Calculated properties

- Bi2Ca4O9 (space group P-3c1): DFT-r2SCAN electrons per atom (filled shells, Bi 6s) 1.0, band centre from the valence band top (filled shells, Bi 6s) -8.13 eV, electrons per atom (filled shells, Bi 6p) 1.1, band centre from the valence band top (filled shells, Bi 6p) -3.28 eV, electrons per atom (filled shells, O 2p) 5.1, band centre from the valence band top (filled shells, O 2p) -1.29 eV
- CuBi2SbSe5 (space group Cmc21): r2SCAN+rVV10 electrons per atom (filled shells, Bi 6s) 1.9, band centre from the valence band top (filled shells, Bi 6s) -10.95 eV, electrons per atom (filled shells, Bi 6p) 2.4, electrons per atom (filled shells, Cu 3d) 9.7, band centre from the valence band top (filled shells, Cu 3d) -1.84 eV, electrons per atom (filled shells, Sb 5s) 1.9
- Cs2AgCmI6 (space group Fm-3m): r2SCAN+rVV10 electrons per atom (filled shells, Cs 5p) 6.0, band centre from the valence band top (filled shells, Cs 5p) -7.90 eV, electrons per atom (filled shells, Ag 4d) 9.9, band centre from the valence band top (filled shells, Ag 4d) -2.82 eV, electrons per atom (filled shells, Cm 6d) 2.0, electrons per atom (filled shells, Cm 5f) 7.2
- BaPt2As2 (space group C2/m): DFT-r2SCAN electrons per atom (filled shells, As 4p) 3.8, band centre from the Fermi level (filled shells, As 4p) -3.66 eV